{"formula": "Si-I", "case": "B(Si)-Ga(Si) pair, charge -1, spin 1/2, about C3v symmetry, nucleus: Si with 1 B at 2.05 Å and 3 Si at 2.39 to 2.40 Å, 2.05 Å from the atom with the most spin, mean of 3 alike", "xc": "DD-PBE0 on HSE06 geometries", "remark": "probably depends on the cell's size", "net spin on the atom (in its Voronoi cell) [electrons]": 0.015}